First-principles data

crystal; symmetry; case; method; remark; result
amorphous In-Ga-Zn oxide (In:Ga:Zn = 3:2:1); -; "O atom (neighbours Ga at 1.86 Å (which has 4 O), Zn at 1.92 Å (4 O), In at 2.15 Å (5 O); 2.91 Å from the defect) at an O vacancy (charge 0; the missing O was bonded to 3 In; nearest metals In at 1.7 Å, In at 2.0 Å, In at 2.3 Å, Ga at 3.0 Å and Ga at 3.5 Å)"; LAK with a full core hole on r2SCAN geometries; "such values missed their lab check; a learned potential made the glass"; "change in oxygen K-edge X-ray absorption onset energy from that of the same atom without the defect -0.46 eV; O K-edge NEXAFS centroid shift referenced to the same atom without the defect 0.12 eV"
hydroxylated hexagonal La2O3(0001) at a coverage of 10.0 OH per nm²; -; band of the O-H stretch of weakly hydrogen-bonded OH bonded to three La (one mode per cell) at the reacting site after the step O-H* + SiMe3(NMe2) → O-SiMe3* + HNMe2, 1.2 nm² per periodic cell; r2SCAN+rVV10; "not checked against measurements; one of several forms of this termination; the product may have lower forms"; IR intensity per cell with the field normal to the surface 29 km/mol
Re; P6_3/mmc, #194; freestanding (0001) thin film (t = 0.45 nm), number of atomic layers N = 2; RPBE on rescaled r2SCAN geometries; this method missed its lab check on elements' work functions; WF 4.59 eV
diamond(100)-(2×1), with one H on each dimer atom, after adsorbing 1.0 O per nm²; -; removal of one surface atom as CH(g), 1.01 nm² slab cell; HSE06//r2SCAN+rVV10; "not checked against measurements; a rebuilt layer, which a real surface needn't reach; an upper bound"; ΔE_rem (minimum over sites found, any ligands supplied by the surface) 8.48 eV